EV93 run on PtCa₂Ge₃ [#191] finished: density of states N(E) averaged over approximately EF ± 0.4 eV = 0.259 states/eV per atom
HISS run on CaScS2 [R-3m], neutral Ca vacancy, 28-atom cell finished: density of states N(E) averaged over approximately EF ± 0.4 eV = 0.310 states/eV per atom
r2SCAN run on Al₃Ir [#62], Ge(Al) defect (site 1 of 2), 1-in-24 replacement finished: density of states N(E) averaged over approximately EF ± 0.4 eV = 0.228 states/eV per atom
r2SCAN+D3(BJ) run on Cu₅Ru [#12] finished: density of states N(E) averaged over approximately EF ± 0.4 eV = 0.485 states/eV per atom